Calculated properties

| crystal | space group | case | theory | remark | net spin moment of the cell [μB] |
|---|---|---|---|---|---|
| YFeGe2 | R-3m, #166 | neutral V_{Y}, 32-atom cell | r²SCAN+rVV10 | not the ground state; doubtful | 17.88 |